crystal	symmetry	case	theory	result
GaRu₈	I4/mmm	on the lattice of Cu8Ga	PBEsol	compression modulus 582 GPa
Al₄FeMnMo₆C₄	Cm	-	PBEsol	a-axis lattice constant 26.55 Å; b lattice parameter 2.971 Å; c lattice constant 5.141 Å; mass per unit volume 7.032 g cm⁻³; mean nearest-neighbor separation 2.201 Å; angle between the a and c axes of the conventional cell 101.1 deg
Pb2Cd2SnSe5	P-1	at 3 GPa	r2SCAN	a-axis lattice constant 7.201 Å; b lattice parameter 8.262 Å; c lattice constant 9.291 Å; mass per unit volume 7.591 g cm⁻³; mean nearest-neighbor separation 2.853 Å; minimum distance from Sn to its nearest neighbors 2.882 Å
EuGe2P2	R-3m	-	rev-vdW-DF2	net spin moment 1.4 Bohr magnetons per atom